{"compound": "AlB2N2P", "space_group": "I-4m2", "method": "GGA-PBEsol", "ΔH_f [eV per atom]": -0.7}
{"compound": "phi-AgIn2", "space_group": "I4/mcm", "system": "at 2 GPa", "method": "BEEF-vdW", "electronic DOS in a window of about ±0.2 eV centered on the Fermi energy [states/eV per atom]": 0.420}
{"compound": "ScInSnAl", "space_group": "Pmmm, orthorhombic", "method": "RPA@r2SCAN", "ΔH_f [eV per atom]": -0.3}
{"compound": "WV₂SiC₄", "space_group": "P3m1, trigonal", "method": "HSE06 hybrid DFT", "bulk modulus [GPa]": 238}
{"compound": "BaNaN", "space_group": "I4mm, tetragonal", "method": "GGA-PBEsol", "density [g/cm^3]": 4.816, "average nearest-neighbor distance [Å]": 2.456, "lattice parameter along the a axis [Å]": 3.939, "unit-cell parameter c [Å]": 7.747, "mean first-shell distance at the Na site [Å]": 2.358}
{"compound": "W4V2CN", "space_group": "P-3m1", "system": "on the lattice of Ti4V2CN", "method": "HSE06 hybrid DFT", "electronic DOS in a window of about ±0.2 eV centered on the Fermi energy [states/eV per atom]": 0.724}
{"compound": "GeF₄ (germanium tetrafluoride)", "space_group": "I4̄3m, cubic", "method": "r2SCAN+D3(BJ)", "remark": "without LO-TO splitting", "top zone-centre optical mode [1/cm]": 753}
{"compound": "Pb₂SnCdSe₄", "space_group": "Pm, monoclinic", "method": "r2SCAN meta-GGA", "density [g/cm^3]": 6.260, "average nearest-neighbor distance [Å]": 2.729, "lattice parameter along the a axis [Å]": 7.401, "cell length b [Å]": 4.043, "unit-cell parameter c [Å]": 8.916, "angle between the a and c axes of the conventional cell [degrees]": 107.1}